Simulation summary

When the (112̄0) surface plane of gold cobalt oxide (AuCoO₂) [R3̄m, No. 166] (film thickness 4.3 Å) is calculated with DFT (PBEsol) (remark: doubtful), the vacuum work function is 5.03 eV.
We ran PET-OMat-S (machine-learned potential) on the (001) surface plane of scandium titanium manganese silicide (Sc₂TiMnSi₂) [P4̄m2, No. 115] (film thickness 14.1 Å) and found that its surface energy σ is 0.86 J m-2.
When Ag substituting for Mo in Mo [Im-3m] (1 in 32) is calculated with DFT (PBEsol) (remark: doubtful), the substitution energy is 1.72 eV.
We ran DFT (PBEsol) on the (10-10) surface of Cs2LaAgI6 [P-3m1] (7.2 Å film) and found that its mean nearest-neighbor separation is 3.187 Å, its vertical distance between the film's topmost and bottommost nuclei is 4.851 Å and its closest atom–atom distance is 2.890 Å.
When Bi₄Cs₄HgRb₄Zn [C2/m, No. 12] is calculated with r2SCAN meta-GGA, the excess enthalpy over a mechanical mixture of R3̄m Cs₂Rb₂HgBi₂ and R3̄m Cs₂Rb₂ZnBi₂ is 0.756 meV atom⁻¹.
We ran r2SCAN meta-GGA on the (010) surface plane of Mg₃Ga₂Al intermetallic [Ibam, No. 72] (film thickness 14.2 Å) and found that its mean nearest-neighbor separation is 2.743 Å, its vertical distance between the film's topmost and bottommost nuclei is 11.69 Å and its closest atom–atom distance is 2.680 Å.
When a titanium-on-niobium substitution (next to 8 Nb) in Nb₃Rh intermetallic [P4/mmm, No. 123] (1/24 substitution) is calculated with r2SCAN meta-GGA, the a-axis lattice constant is 4.524 Å, the unit-cell edge length c is 3.274 Å, the mean distance between the dopant and its 8 nearest neighbours is 2.800 Å and the atomic volume change ΔΩ/Ω_0 is -0.293 %.
When a neutral antimony vacancy (site 6 of 6) in AlIn₆PSb₆ [P1, No. 1] (28-atom supercell) is calculated with r2SCAN meta-GGA, the calculated occupied-unoccupied gap is 0.000 eV.